DFT results

BiZnAg (C2/m, No. 12) was studied in HSE06, where its mean density of states in a window of roughly ±0.2 eV centred on E_F equals 0.208 states/eV per atom.
ZnIr3V2 (P4/mmm, No. 123) (at 3 GPa) was studied in r2SCAN, where its mean density of states in a window of roughly ±0.2 eV centred on E_F equals 0.846 states/eV per atom.
Within r2SCAN, CaVNO2 (I4/mcm) is found to have a mean density of states in a window of roughly ±0.2 eV centred on E_F of 0.100 states/eV per atom.
AuMo4GeC2 (P-6m2, No. 187) (-1.6% uniaxial strain along [11-20]) was studied in LDA, where its mean density of states in a window of roughly ±0.2 eV centred on E_F equals 0.571 states/eV per atom.
Within r2SCAN, Y2CoFeCSi2 (Cm) is found to have a mean density of states in a window of roughly ±0.2 eV centred on E_F of 0.447 states/eV per atom.
Within r2SCAN, Sc2SbBi (R-3m, No. 166) is found to have a mean density of states in a window of roughly ±0.2 eV centred on E_F of 0.158 states/eV per atom, an average v_F of 6.444 10⁵ m/s, a G_VRH of 38.53 GPa, a Hill-averaged Young's modulus of 96.96 GPa, a c11 of 115.1 GPa and a c12 of 36.80 GPa.
Within optB86b-vdW, PdAuAg2Bi6 (P2) is found to have a mean density of states in a window of roughly ±0.2 eV centred on E_F of 0.435 states/eV per atom.
Within BLYP, Cu3CoHf4 (Pmm2, No. 25) is found to have a mean density of states in a window of roughly ±0.2 eV centred on E_F of 0.932 states/eV per atom.
Ti3HfSi2Ge2 (Pm, No. 6) was studied in rev-vdW-DF2, where its mean density of states in a window of roughly ±0.2 eV centred on E_F equals 0.319 states/eV per atom.
Within vdW-DF2, rocksalt NbC (Fm-3m, No. 225) (+1.12% shear strain between [110] and [001]) (remark: doubtful: the differences between the cells may be largely numerical noise or rounding) is found to have a mean density of states in a window of roughly ±0.2 eV centred on E_F of 0.409 states/eV per atom and an average v_F of 7.354 10⁵ m/s.
Within r2SCAN-L, Zr3Au2In (P4/mmm) (+1% uniaxial strain along [001]) is found to have a mean density of states in a window of roughly ±0.2 eV centred on E_F of 0.913 states/eV per atom and an axial stress under uniaxial loading (tensile positive) of 0.563 GPa.
Within BLYP, Pt4Nb3 (I4/mmm, No. 139) is found to have a mean density of states in a window of roughly ±0.2 eV centred on E_F of 0.659 states/eV per atom.
C40 VSi2 (P6222) (+2% uniaxial strain along [0001], other dimensions held) was studied in LDA, where its mean density of states in a window of roughly ±0.2 eV centred on E_F equals 0.620 states/eV per atom.
SnNbTiHf (P4mm, No. 99) (+0.8% biaxial strain in the (001) plane) was studied in HISS, where its mean density of states in a window of roughly ±0.2 eV centred on E_F equals 0.425 states/eV per atom, its average v_F equals 5.355 10⁵ m/s, its ΔE vs. the undeformed cell equals 1.842 meV per atom and its mean biaxial stress (tension positive) equals 1.824 GPa.
Within vdW-DF-cx, LaSr5N4 (C2/m, No. 12) (+1% biaxial strain in the (100) plane) (remark: doubtful: the average over energy may be far from the value at the Fermi level itself, and can even change the other way) is found to have a mean density of states in a window of roughly ±0.2 eV centred on E_F of 0.288 states/eV per atom.
Within TASK, TiCr2S6 (C2/m) (-0.75% uniaxial strain along [010]) is found to have a mean density of states in a window of roughly ±0.2 eV centred on E_F of 0.379 states/eV per atom, a spin polarization around the Fermi energy of 55.82 % and a largest local magnetic moment (spin contribution) of 3.008 μB.
Zn6CoIr (Pmm2, No. 25) was studied in optB86b-vdW, where its mean density of states in a window of roughly ±0.2 eV centred on E_F equals 0.455 states/eV per atom.
VTa2 (I4/mmm, No. 139) was studied in r2SCAN, where its mean density of states in a window of roughly ±0.2 eV centred on E_F equals 1.498 states/eV per atom, its average v_F equals 4.069 10⁵ m/s, its G_VRH equals 51.06 GPa, its Hill-averaged Young's modulus equals 141.0 GPa, its c11 equals 277.8 GPa and its c12 equals 148.6 GPa.
Within r2SCAN, SnPt2U (P63/mmc, No. 194) (+1.6% biaxial strain in the (0001) plane) (remark: doubtful: the cell isn't fully relaxed) is found to have a mean density of states in a window of roughly ±0.2 eV centred on E_F of 1.153 states/eV per atom, a spin polarization around the Fermi energy of 34.59 %, a largest local magnetic moment (spin contribution) of 1.933 μB, a ΔE vs. the undeformed cell of 5.310 meV per atom and a mean biaxial stress (tension positive) of 2.449 GPa.
Pd2Co2SbAs (P4mm, No. 99) was studied in r2SCAN, where its mean density of states in a window of roughly ±0.2 eV centred on E_F equals 0.197 states/eV per atom.
Co3Mo3Nb (P-6m2, No. 187) was studied in r2SCAN, where its mean density of states in a window of roughly ±0.2 eV centred on E_F equals 0.910 states/eV per atom.
Within HSE06, Ga2Co4FeMn (P4/mmm, No. 123) is found to have a mean density of states in a window of roughly ±0.2 eV centred on E_F of 0.531 states/eV per atom, a spin polarization around the Fermi energy of -58.25 % and a largest local magnetic moment (spin contribution) of 3.568 μB.
Within PBEsol, Au4Ge (I4/m, No. 87) is found to have a mean density of states in a window of roughly ±0.2 eV centred on E_F of 0.316 states/eV per atom, a G_VRH of 21.67 GPa, a Hill-averaged Young's modulus of 61.98 GPa, a c11 of 170.5 GPa, a c12 of 134.0 GPa and a c13 of 140.1 GPa.
Cu2Ag2Ni3 (C2/m, No. 12) was studied in HSE06 (remark: doubtful: it relaxed to a cell whose proportions differ from the given one's by over 8%), where its mean density of states in a window of roughly ±0.2 eV centred on E_F equals 0.263 states/eV per atom, its spin polarization around the Fermi energy equals -14.48 % and its largest local magnetic moment (spin contribution) equals 0.984 μB.